Q: What does transition-state theory on HSE06-D3(BJ)//r2SCAN+rVV10 give for the reaction O-H* + ZnEt2 → O-ZnEt* + C2H6 (ZnEt2 = diethylzinc) at a full inhibitor layer of aniline (bound by aniline + OH* → C6H6N* + H2O; 4.2 per nm²) on OH-terminated amorphous HfO₂ (6.7 OH nm⁻²) (cell footprint 1.19 nm², gas pressure set to 10 Pa) (remark: not checked against measurements; one patch of a glass that a learned potential made; with estimated vibrations)?
A: The Arrhenius parameter E_a for the rate constant from the adsorbed state at 250 °C is 1.35 eV, the log k (base 10, k in s⁻¹) for the surface reaction from the adsorbed state at 250 °C is -1.9, the decadic logarithm of the reverse reaction rate constant, k in s⁻¹, at 250 °C is -5.7 and the log10 of the reaction probability at 250 °C is -14.0.

Task: estimate the transition-state theory on r2SCAN+rVV10 result for the reaction O-H* + Hf(NMe2)4 → O-Hf(NMe2)3* + HNMe2 (Hf(NMe2)4 = tetrakis(dimethylamido)hafnium) at a full inhibitor layer of aniline (bound by aniline → C6H6N* + H*; 1.4 per nm²) on dried a-SiO₂ substrate with strained Si exposed at the surface and free OH at 1.4 groups/nm² (cell footprint 1.45 nm², gas pressure set to 10 Pa) (remark: not checked against measurements; from a constrained structure, not a true saddle; one patch of a glass that a learned potential made; the slab has a lower form; with estimated vibrations).
Answer: Arrhenius parameter E_a for the rate constant from the adsorbed state at 250 °C 0.71 eV, log k (base 10, k in s⁻¹) for the surface reaction from the adsorbed state at 250 °C 6.3, decadic logarithm of the reverse reaction rate constant, k in s⁻¹, at 250 °C 7.8 and log10 of the reaction probability at 250 °C 0.0